DFT results

WO<sub>3</sub>(001) [P4/nmm]/KF(100) [Fm-3m] heterointerface; r2SCAN+rVV10 with HSE06 band edges; valence offset (film less substrate) -0.817 eV; conduction offset (film less substrate) -7.55 eV
Er(0001) [P6<sub>3</sub>/mmc]/WS<sub>2</sub>(0001) [P6<sub>3</sub>/mmc] interface; r2SCAN+rVV10; shortest distance across 2.69 Å; interface dipole -1.21 eV
Mo<sub>5</sub>Ge<sub>3</sub>(100) [I4/mcm]/HfZrO<sub>4</sub>(001) [P2<sub>1</sub>] [ferroelectric hafnia (100)]; r2SCAN+rVV10 with HSE06 band edges (remark: this method failed a lab check: a barrier's change between two metals on one substrate); electron barrier 1.35 eV; hole barrier 4.37 eV
BiOI(001) [P4/nmm]/LaOF(001) [P4/nmm] heterointerface, lattice match 3; r2SCAN+rVV10 with HSE06 band edges; valence offset (film less substrate) -0.203 eV; conduction offset (film less substrate) -4.59 eV
Au on GaSb(110); DFT-r2SCAN; interface energy 0.422 J/m²
Ca(110)/BaNiO3(10-10) junction; r2SCAN+rVV10 (remark: this method failed a lab check: work of separation); work of separation 2.91 J/m²
ZnP<sub>2</sub>(001) [P4<sub>3</sub>2<sub>1</sub>2]/MgF<sub>2</sub>(110) [P4<sub>2</sub>/mnm] heterointerface; r2SCAN+rVV10 with HSE06 band edges; valence offset (film less substrate) 6.13 eV; conduction offset (film less substrate) -1.37 eV
P-6m2 TaN(10-10) on P21/c ZrO2(110); r2SCAN+rVV10 (remark: this method failed a lab check: work of separation); work of separation 1.21 J/m²
P63mc GaN(11-20) on Fm-3m CdO(100), fit 2; r2SCAN+rVV10; work of separation 1.30 J/m²; shortest distance across 1.97 Å; interface dipole 1.56 eV
P42/mnm MnF2(100) on I-42m Zr3GeO8(001); r2SCAN+rVV10; work of separation 1.05 J/m²; shortest distance across 2.01 Å; interface dipole 0.854 eV
Ag(100) [Fm-3m]/ZrO<sub>2</sub>(001) [P4<sub>2</sub>/nmc] interface; r2SCAN+rVV10; shortest distance across 2.30 Å; interface dipole 0.119 eV
F-43m ZnTe(100) on Amm2 BaTiO3(100); r2SCAN+rVV10 with HSE06 band edges; valence offset (film less substrate) 3.19 eV; conduction offset (film less substrate) 1.71 eV
ThOTe(001) [P4/nmm]/Ba<sub>5</sub>Sb<sub>4</sub>(100) [Cmce] heterointerface; r2SCAN+rVV10 with HSE06 band edges; valence offset (film less substrate) -0.398 eV; conduction offset (film less substrate) -0.571 eV
amorphous SiO2/HfO2 with an oxide layer of 50% Al and 50% P; DFT-r2SCAN (remark: a learned potential made the glass); threshold shift -0.025 V; added thickness 2.97 Å; energy per cation from its crystalline oxide -0.285 eV
Mo0.75W0.25Se2 on WSTe; r2SCAN+rVV10; binding energy 18.3 meV/Å²; spacing 3.73 Å; interface dipole 0.136 eV
F-43m CdS(110) on Aea2 Si2CN4(100); r2SCAN+rVV10; work of separation 0.645 J/m²; shortest distance across 2.15 Å; interface dipole -0.278 eV
Fm-3m CaO(100) on P42/mnm MgSb2O6(001), fit 2; r2SCAN+rVV10 with HSE06 band edges; valence offset (film less substrate) -0.106 eV; conduction offset (film less substrate) 1.93 eV
AlOF in Pnma, orthorhombic; DFT-r2SCAN; smallest cell that fits Ge(001) within 2% 80 Å²; strain at the best simple match to Ge(001) 15.1 %
CaFI on PtO2; HSE06 with r2SCAN's spin-orbit shift; calculated lower sheet's gap 3.43 eV; calculated upper sheet's gap 5.25 eV
Pm-3m BaZrO3(110) on R-3m LaSb5O12(10-14); r2SCAN+rVV10; work of separation 1.45 J/m²; shortest distance across 1.89 Å; interface dipole -0.769 eV
InSe/HfS<sub>2</sub> van der Waals heterostructure; r2SCAN+rVV10 with HSE06 band edges (remark: this method failed a lab check: barrier for holes); hole barrier from the lower sheet into the upper -0.389 eV
CoSn<sub>2</sub>(101) [I4/mcm]/AlN(10-10) [P6<sub>3</sub>mc], lattice match 3; r2SCAN+rVV10 with HSE06 band edges (remark: this method failed a lab check: a barrier's change between two metals on one substrate); electron barrier 3.12 eV; hole barrier 2.53 eV
Yb(110) [Fm-3m]/GdScO<sub>3</sub>(100) [Pnma]; r2SCAN+rVV10 with HSE06 band edges (remark: this method failed a lab check: a barrier's change between two metals on one substrate; 4f levels left out); electron barrier 1.88 eV; hole barrier 4.40 eV
Mg<sub>2</sub>Si(110) [Fm-3m]/Na<sub>2</sub>S(110) [Fm-3m] interface, lattice match 3; r2SCAN+rVV10; work of separation 1.26 J/m²; shortest distance across 2.71 Å; interface dipole 1.99 eV
Sc<sub>4</sub>C<sub>3</sub>(100) [I-43d]/YN(100) [Fm-3m] interface; r2SCAN+rVV10; work of separation 1.54 J/m²; shortest distance across 2.15 Å; interface dipole -0.267 eV
LaOS(201) [Cmce]/SrS(100) [Fm-3m] heterointerface; r2SCAN+rVV10 with HSE06 band edges; valence offset (film less substrate) 0.846 eV; conduction offset (film less substrate) -0.0566 eV
SnO(001) [P4/nmm]/PtAs<sub>2</sub>(100) [Pa-3] interface; r2SCAN+rVV10; work of separation 0.701 J/m²; shortest distance across 2.57 Å; interface dipole -1.04 eV
NiSi<sub>2</sub>(111) [Fm-3m]/Si(111) [Fd-3m]; r2SCAN+rVV10 with HSE06 band edges (remark: this method failed a lab check: a barrier's change between two metals on one substrate); electron barrier 0.583 eV; hole barrier 0.533 eV [experiment: NiSi2 on Si: Schottky barrier for electrons = 0.66 eV ((111) face, type-A interface, laterally homogeneous, I/V), Schottky barrier for holes = 0.43 eV (p-type)]
InGaSb<sub>2</sub>(100) [P-4m2] [zincblende (110)]/AlAs(110) [F-43m] interface; r2SCAN+rVV10; work of separation 0.760 J/m²; shortest distance across 2.39 Å; interface dipole -0.409 eV
Na<sub>2</sub>O(111) [Fm-3m]/SnO<sub>2</sub>(110) [P4<sub>2</sub>/mnm] heterointerface, lattice match 4; r2SCAN+rVV10 with HSE06 band edges; valence offset (film less substrate) 2.62 eV; conduction offset (film less substrate) 3.36 eV
Sn<sub>0.09375</sub>Si<sub>0.90625</sub>/Ge<sub>0.46875</sub>Si<sub>0.53125</sub>, (001) orientation, at the in-plane lattice constant of Si; HSE06 with spin–orbit coupling; electron barrier from the first layer into the second 0.198 eV; hole barrier from the first layer into the second -0.0914 eV; calculated first layer's gap 0.693 eV; calculated second layer's gap 0.799 eV
In<sub>0.25</sub>Al<sub>0.1875</sub>Ga<sub>0.5625</sub>As/Al<sub>0.625</sub>Ga<sub>0.375</sub>As<sub>0.75</sub>Sb<sub>0.25</sub>, (001) orientation, at the in-plane lattice constant of GaAs; HSE06 with spin–orbit coupling; electron barrier from the first layer into the second 0.279 eV; hole barrier from the first layer into the second -0.124 eV; calculated first layer's gap 1.26 eV; calculated second layer's gap 1.42 eV